First-principles data

## (101) surface of α-cristobalite SiO₂ bearing 2.4 trimethylsiloxy and 2.4 OH groups per nm², etch step (*O)Si(CH3)3 + HF(g) → (*O)SiF(CH3)2 + CH4(g) (HF replacing CH3), 1.63 nm² surface cell
rev-vdW-DF2//r2SCAN+rVV10 results
remark: not checked against measurements; a better way to the gas may need less
energy to desorb the gaseous product: 0.16 eV